Calculated properties

According to r2SCAN on HSE06 geometries, a tantalum substitutional on hafnium in HfO2 (hafnium oxide) [#29] (charge -1, spin 1, about C1 symmetry) (remark: the electron may be partly the host's own) has a net spin on all the Hf atoms of 0.22 electrons, a net spin on all the O atoms of 0.51 electrons and a net spin on all the Ta atoms of 1.27 electrons.